First-principles data

ZrPt2Se5Te (space group Cm, No. 8) / rev-vdW-DF2 (remark: doubtful: the gap is so narrow that the bands may be inverted) / effective mass of electrons: 0.51 m_0
Al8PAs3Sb4 (space group C2, No. 5) / DFT (PBEsol) (remark: doubtful) / effective mass of electrons: 0.32 m_0
zinc silicate-II, -1% axial strain in the [001] direction / TPSS / effective mass of electrons: 0.33 m_0
ordered Zr0.75Ti0.25O2 (space group P-43m, No. 215), +1.2% biaxial strain parallel to (001) / hybrid DFT (HSE06) (remark: doubtful: two programs disagree under PBEsol) / effective mass of electrons: 2.43 m_0